First-principles data

Q: What does DFT-r2SCAN give for orthorhombic Ce2Si3 (space group Imm2)?
A: The largest atomic moment is 0.94 μB, the magnetisation is 0.00 T, the size of the spin polarisation at Fermi level is 0.00 % and the lead of parallel spins over the best other order is -10 meV per magnetic atom.

Task: estimate the HSE06+D3 result for W4Sb(N2)(N3)23 (space group P1).
Answer: calculated band gap 1.30 eV